| compound | symmetry | case | functional | remark | result | measured |
|---|---|---|---|---|---|---|
| SrMgZn | P-6m2 | - | r²SCAN | - | lowest ω<sub>opt</sub>(Γ) (< 0 if imaginary) 88.29 cm^-1 | - |
| Ni2InBi | P-6m2 | Sn substituting for Bi (site 1 of 2), 1 in 9 | GGA-PBEsol | - | DOS near E<sub>F</sub> (about ±0.4 eV) 0.637 states/eV per atom | - |
| InGa<sub>3</sub>Se<sub>3</sub>S | - | neutral Se monovacancy (next to 1 Ga and 2 In) in a sheet, 32-atom simulation cell, with respect to the elemental phases | GGA-PBEsol | - | E<sub>f</sub> 1.67 eV | - |
| Zr4NbAu3 | P4/mmm | Cd substituting for Au (8-fold site), 1 in 12 | r²SCAN | - | DOS near E<sub>F</sub> (about ±0.4 eV) 1.074 states/eV per atom | - |
| (100) Pd<sub>2</sub>AuGa<sub>2</sub> surface | P4/mbm | t<sub>film</sub> = 10.7 Å | HSE | - | calculated energy band gap 0.00 eV | - |
| černýite (copper cadmium tin sulphide) | - | Te-for-Cu substitution, sublattice concentration 1/8 | MS-PBEl | doubtful: the moment doesn't fit the electron count, so bands are partly filled on this k-mesh | total spin magnetic moment of the cell 0.655 Bohr magnetons; highest spin magnetic moment among all atomic sites 0.134 Bohr magnetons | - |
| LaMn<sub>2</sub>BSi<sub>2</sub> | P4/mmm | - | HSE | - | DOS near E<sub>F</sub> (about ±0.4 eV) 0.229 states/eV per atom; spin polarisation in the vicinity of the Fermi level 44.31 %; highest spin magnetic moment among all atomic sites 1.431 Bohr magnetons | - |
| LaPt4 | I4/mmm | - | HSE | - | calculated energy band gap 0.00 eV | - |
| (110) TiMnRuAl surface | F-43m | t<sub>film</sub> = 8.4 Å | MS-B86bl | doubtful | vacuum work function 4.48 eV | - |
| Ca<sub>2</sub>Pt<sub>3</sub>NiSi<sub>4</sub> | P-4m2 | neutral Si monovacancy (site 3 of 3), 30-atom simulation cell, with respect to the elemental phases | GGA-PBEsol | - | E<sub>f</sub> 2.57 eV | - |
| (110) Ir<sub>2</sub>Co surface | I4/mmm | t<sub>film</sub> = 9.4 Å | GGA-PBEsol | - | vacuum work function 5.46 eV | - |
| Pt<sub>2</sub>BiSe<sub>3</sub> | R-3m | In-for-Bi substitution, sublattice concentration 1/4 | HSE06+D3(BJ) | - | DOS near E<sub>F</sub> (about ±0.4 eV) 0.299 states/eV per atom | - |
| CdHgZnS<sub>3</sub> | Pmm2 | neutral Zn-on-S antisite defect (next to 1 Cd, 2 Hg and 1 Zn), calculated in a cell of 24 atoms | HSE | - | calculated largest gap near E<sub>F</sub> 0.937 eV | - |
| Hf<sub>3</sub>TiMo<sub>2</sub>C<sub>4</sub>N<sub>2</sub> | C2 | - | MACE-MPA-0 (machine-learned potential) | - | enthalpy of formation -0.94 eV atom⁻¹ | - |
| Y6SiS5 | C2/m | - | HSE | - | DOS near E<sub>F</sub> (about ±0.4 eV) 0.321 states/eV per atom | - |
| Sr4Mg3 | I4/mmm | (110) surface, 8.6 Å film | r2SCAN+D3(BJ)-ATM+SOC | - | DOS near E<sub>F</sub> (about ±0.2 eV) 0.894 states/eV per atom | - |
| Ca4As2BrI | R-3m | - | HSE | - | mean atomic volume 30.0 Å³ per atom | - |
| Au<sub>5</sub>Ag<sub>4</sub>In<sub>6</sub> | Cm | Ge-for-In substitution (site 1 of 6), sublattice concentration 1/18 | GGA-PBEsol | - | substitution energy E<sub>sub</sub> 0.34 eV | - |
| VCo<sub>3</sub>Ga<sub>2</sub> | P4/mmm | - | GGA-PBEsol | - | mean atomic volume 11.4 Å³ per atom | - |
| Pt<sub>4</sub>Ag | - | thin film exposing the (101) face, thickness ≈ 10 Å, indexed as {531} in the underlying cubic cell, Pd substituted for the outermost Pt | BEEF-vdW | - | DOS near E<sub>F</sub> (about ±0.2 eV) 1.428 states/eV per atom | - |
| GST-124 | Pbam | - | DFT-LDA | doubtful: it includes the strain energy of another functional's geometry | enthalpy of formation 0.01 eV atom⁻¹ | GeSb2Te4 (layered tetradymite-like, R-3m): formation enthalpy = -79.14 kJ/mol (298 K, silver-saturated, extrapolated from 455-505 K, EMF of galvanic cells) |
| Pt5Se8Te2 | P3m1 | Sb substituting for Se (site 5 of 8), 1 in 24 | rVV10 | - | DOS near E<sub>F</sub> (about ±0.4 eV) 0.337 states/eV per atom | - |
| PdAu3In2 | C2/m | (100) surface, 17.8 Å film | HSE | - | calculated energy band gap 0.00 eV | - |
| CdBe<sub>2</sub>SeS<sub>2</sub> | Cc | - | MS0 | doubtful: it includes the strain energy of another functional's geometry | E<sub>mix</sub> (ref. CdBe<sub>2</sub>S<sub>3</sub> and CdBe<sub>2</sub>Se<sub>3</sub>, both Cc) 18.93 meV/atom | - |